Computed values

tetragonal Co1 Cu1 Ni1 Ti1 (P4mm, No. 99), same cell size and shape as TiCoCuAl
functional: GGA-PBEsol
remark: doubtful
average band velocity magnitude at EF: 1.991 10⁵ m/s

hexagonal C2 Si1 Ti1 (P6₃mc, No. 186)
functional: GGA-PBEsol
lowest zone-centre optic mode frequency (negative when imaginary): 75.46 1/cm